Simulation summary

crystal; symmetry; case; theory; calculated band gap [eV]; lab value
ordered Ge0.25Si0.75C; #156; (0001) biaxial strain, ε = +0.75%; HSE06@PBE; 2.94; -
BN; Fm-3m; -; PBE0@PBE; 2.73; BN (phase not stated): band gap = 5.9 eV (298 K)
ordered LiTa0.5Nb0.5O3; #146; -; HSE06@PBE; 5.46; -
kyanite (Al2SiO5); -; -; HSE06@PBE; 7.74; band gap = 9.4 eV (kyanite, 300 K, normal-incidence specular reflectance)